DFT results

Formula; Symmetry; System; Functional; Remark; Result
MoPt5; Cm; +3% biaxial strain in the (001) plane; AM05; -; DOS near E_F (about ±0.2 eV) 0.934 states/eV per atom
PtSe2Te2Ti; -; freestanding sheet, +2% uniaxial strain along a shortest lattice vector; DFT (LDA); -; DOS near E_F (about ±0.2 eV) 0.256 states/eV per atom
CCdSiTe; P3m1; -; DFT (LDA); -; "DOS near E_F (about ±0.2 eV) 0.275 states/eV per atom; average band velocity magnitude at E_F 3.424 10⁵ m/s"
PtVCSn; P3m1; at 12 GPa; TPSS; -; DOS near E_F (about ±0.2 eV) 0.566 states/eV per atom
PdSi4Ti3; Pm; -; DFT (LDA); -; DOS near E_F (about ±0.2 eV) 0.682 states/eV per atom
Ta2RuFe; P4/mmm; -; DFT-PBE; -; "DOS near E_F (about ±0.2 eV) 0.680 states/eV per atom; average band velocity magnitude at E_F 3.688 10⁵ m/s; degree of spin polarisation around E_F 38.04 %; maximum spin magnetic moment on a single atom 1.547 μB"
VTiSi2; Cmmm; -; DFT (LDA); -; "DOS near E_F (about ±0.2 eV) 0.655 states/eV per atom; average band velocity magnitude at E_F 3.284 10⁵ m/s"
Ag3In3Ni4; P2/m; +1.5% biaxial strain in the (100) plane; DFT-PBE; -; "DOS near E_F (about ±0.2 eV) 0.625 states/eV per atom; E_strained − E_unstrained 3.880 meV atom⁻¹; mean biaxial stress (tension positive) 2.393 GPa"
CaSn; Cmcm; on the lattice of CaAg; PBE+D3(BJ); -; DOS near E_F (about ±0.2 eV) 0.796 states/eV per atom
AgAuCd2Pb2; F222; -; DFT-PBE; doubtful; DOS near E_F (about ±0.2 eV) 0.371 states/eV per atom
rock-salt AlP; Fm-3m; -; LDA (VWN); -; "DOS near E_F (about ±0.2 eV) 0.345 states/eV per atom; average band velocity magnitude at E_F 6.554 10⁵ m/s"
Co3Pd3Pt2; P4mm; -; WC; -; "DOS near E_F (about ±0.2 eV) 1.036 states/eV per atom; degree of spin polarisation around E_F -35.69 %; maximum spin magnetic moment on a single atom 1.944 μB"
C3Nb2Ta; R32; +3% uniaxial strain along [0001]; revPBE; -; "DOS near E_F (about ±0.2 eV) 0.859 states/eV per atom; E_strained − E_unstrained 21.03 meV atom⁻¹; uniaxial stress σ (positive in tension) 18.66 GPa"
MgCuNCl; I-4m2; -; DFT-PBEsol; -; DOS near E_F (about ±0.2 eV) 0.768 states/eV per atom
Cr2N2NbTa; P4mm; -; DFT (LDA); doubtful: the average over energy may be far from the value at the Fermi level itself, and can even change the other way; DOS near E_F (about ±0.2 eV) 0.369 states/eV per atom
C6GeSi3; R3m; at 4 GPa; DFT (r2SCAN); -; DOS near E_F (about ±0.2 eV) 0.190 states/eV per atom